First-principles data

| crystal | symmetry | system | method | remark | result |
|---|---|---|---|---|---|
| Au8SF6 | R-3 | - | PET-MAD-S 1.6+D3(BJ) (machine-learned potential) | - | formation energy -0.51 eV/atom |
| Al3B4N5As2 | Imm2 | - | PET-OMAD-S (machine-learned potential) | - | bulk modulus 198 GPa |
| C14 TaCo2 | P63/mmc | +4.5% uniaxial strain along [11-20] | TPSS | - | calculated band gap 0.00 eV |
| Li2InBS4 | Ama2 | - | GGA-PBEsol | - | hole mass (harmonic mean over directions) 1.032 m_e; energy relative to the I-4 order 43.48 meV/atom |
| YPd2Zn | P63/mmc | - | HSE | doubtful: it includes the strain energy of another functional's geometry | energy relative to the Pmma structure -136.1 meV/atom |
| HfMoCN | P3m1 | - | WC | - | density of states within about 0.2 eV of the Fermi level 0.382 states/eV per atom |
| Mg2GeSiN4 | I-4 | - | r²SCAN | - | density 3.836 g/cm³; mean distance to the nearest neighbour 1.850 Å; lattice constant a 4.633 Å; lattice constant c 8.285 Å; mean distance from the Mg site to its 4 nearest neighbours 2.085 Å |
| Cd3HgS4 | Amm2 | under biaxial strain of +1.5% in the (010) plane | GGA-PBEsol | - | onset of strong absorption (10 per μm) 2.232 eV; reflectance at 589 nm 22.82 %; refractive index at 589 nm 2.765; extinction coefficient at 589 nm 0.394; refractive index at 193 nm 2.347; extinction coefficient at 193 nm 1.601 |
| dhcp palladium | - | - | LDA | - | density of states within about 0.2 eV of the Fermi level 2.080 states/eV per atom; mean Fermi velocity 2.480 10⁵ m/s |
| Pt4CoCu3O8 | R-3m | - | PBEsol+DMFT | - | largest lasting moment of a d shell in the paramagnet 0.665 μB; largest instantaneous moment of a d shell 1.171 μB; mass enhancement of the quasiparticles 2.135 |
| Sr2WAgO6 | C2/m | - | TM | - | density of states within about 0.2 eV of the Fermi level 0.300 states/eV per atom |
| Bi3NbO7 | C2221 | under biaxial strain of +2.4% in the (010) plane | DD-RSH-CAM | - | calculated smallest direct gap 3.571 eV |